Within DD-PBE0 on HSE06 geometries, a nearest-neighbor F(O)–Hᵢ pair in α-Al₂O₃ [No. 167] (charge -1, spin 1/2, about C1 symmetry, nucleus: Al with 5 O at 1.85 to 2.13 Å, with the most spin) (remark: this charge is never the stable one) is found to have an e²qQ/h of ²⁷Al of -11.5 MHz and a net spin within the atom's Voronoi cell of 0.290 electrons.

An As(N) center in aluminum nitride AlN (charge +2, spin 1, about Cs symmetry, nucleus: Al with 3 N at 1.84 to 1.86 Å and 1 As at 2.31 Å, 2.31 Å from the atom with the most spin) was studied in DFT-HSE06, where its e²qQ/h of ²⁷Al equals 11.5 MHz, its asymmetry parameter η equals 0.39, its net spin within the atom's Voronoi cell equals 0.021 electrons, its spin-up minus spin-down s occupation in the atom's PAW sphere equals -0.002 electrons, its net p-electron spin within the atom's projector augmented-wave sphere equals 0.001 electrons and its integrated d spin density inside the atomic PAW sphere equals 0.005 electrons.